DFT results

According to r²SCAN+rVV10, CsScMnBr6 (space group P312) has a magnetization M of 0.6 μB per atom.

At the EV93 level, the point defect Te_i^× in Sr4CaTe5 (space group I4/mmm) (30-atom supercell) shows a calculated largest energy gap near the Fermi level of 1.607 eV and a calculated HOMO-LUMO gap of 1.607 eV.

At the HSE level, YMoN3 (space group C2/c) shows an optical absorption threshold at 10 per micron of 3.290 eV, a 589 nm reflectivity of 23.54 %, a refractive index at a wavelength of 589 nm of 2.885, an imaginary refractive index (589 nm) of 0.000, a refractive index at a wavelength of 193 nm of 2.258 and an imaginary refractive index (193 nm) of 1.538.

At the MS1 level, Ge2Si(10-10) surface (space group P-3m1) (13.7-Å-thick slab passivated with hydrogen) shows an E_vac − E_CBM of 3.4 eV.

At the GGA-PBEsol level, ThNiPb(110) surface (space group F-43m) (7.0 Å slab) shows an electron work function of 3.6 eV.

According to r²SCAN+rVV10, LaAgInGa(110) surface (space group F-43m) (10.0 Å slab) has a calculated bandgap energy of 0.0 eV.

At the HSE level, the point defect V_Al^× (next to 9 Al and 3 Cu) in MoCuAl10 (space group P-1) (36-atom supercell, referenced to the pure elements) (remark: doubtful: it includes the strain energy of another functional's geometry) shows a defect formation energy of 0.1 eV.

At the r²SCAN level, FeF2(110) surface (space group C2/m) (3.7 Å slab) (remark: not the ground state; doubtful: it includes the strain energy of another functional's geometry) shows a surface formation energy of 0.4 J/m^2.

At the optPBE-vdW level, the (001) surface of Ca2RuSi2 (space group C2/m) (8.8 Å film) shows a near-Fermi-level density of states (DOS, window half-width ≈ 0.2 eV) of 0.776 states/eV per atom.

According to rMS-RPBEl, the point defect H_i^× in ScRhIn5 (space group P4/mmm) (28-atom supercell, referenced to the pure elements) (remark: doubtful: it includes the strain energy of another functional's geometry) has a defect formation energy of 0.8 eV.

At the MGGAC level, TaIr2Co (space group Ama2) shows a near-Fermi-level density of states (DOS, window half-width ≈ 0.4 eV) of 0.556 states/eV per atom.

According to HSE, the point defect Na_K in CsKMgPb (space group Ama2) (sublattice concentration 1/8) has a calculated largest energy gap near the Fermi level of 0.268 eV and a calculated HOMO-LUMO gap of 0.268 eV.

At the optB86b-vdW level, Bi substituting for Si in Mg2SiO4 (space group P-3m1) (1 in 6) shows a calculated largest energy gap near the Fermi level of 3.045 eV and a calculated HOMO-LUMO gap of 0.344 eV. In the lab, undoped Mg2SiO4 (forsterite, Pnma) shows a band gap of 7.8 eV.

At the r²SCAN level, the point defect Ag_Au^× (site 3 of 4) in Au9AgIn2 (space group P4/mmm) (24-atom supercell) shows a near-Fermi-level density of states (DOS, window half-width ≈ 0.4 eV) of 0.295 states/eV per atom.

According to vdW-DF2, IrAlF6(10-10) surface (space group R-3) (7.1 Å slab) has an E_vac − E_CBM of 7.0 eV.

According to r²SCAN, Fe substituting for Ru (site 3 of 6) in Ru6NiCu2Al5 (space group P4mm) (8.33% Fe) has a cell parameter a of 2.975 Å and a c of 20.43 Å.